Calculated properties

compound; space group; system; functional; remark; result
Cd2BaSb2; P-3m1, trigonal; (10-11) face, 3.7 Å film; PBEsol; -; ionization potential 3.96 eV
Sc3YO6; R3, rhombohedral; -; PBEsol; -; "cell length a 5.480 angstrom; cell length c 14.44 angstrom"
Al2Ta5C3; R-3m, rhombohedral; Ge_Al, 25% Ge; PBE; -; DOS near E_F (about ±0.4 eV) 0.311 states/eV per atom
CrRe2; P-3m1, trigonal; (0001) face, 6.6 Å film; PBE; doubtful; DOS near E_F (about ±0.2 eV) 0.758 states/eV per atom
Pd2SrP2; I4/mmm, tetragonal; (100) face, 4.2 Å film; LDA; doubtful; DOS near E_F (about ±0.2 eV) 0.301 states/eV per atom
Ti4S4TeSe3; P3m1, trigonal; 2D slab, 3 layers; RPBE; -; DOS near E_F (about ±0.2 eV) 0.263 states/eV per atom
SnGePBr; -; sheet; MACE-MPA-0 (machine-learned potential); doubtful: it relaxed to a cell whose proportions differ from the given one's by over 8%; mean in-plane stiffness (2D Young's modulus) 30.11 N/m
NiPdSi2; P4mm, tetragonal; (110) face, 9.1 Å film; PBEsol; -; "⟨d_NN⟩ 2.348 angstrom; slab thickness between the outermost nuclei 6.918 angstrom; shortest nearest-neighbor distance 2.276 angstrom"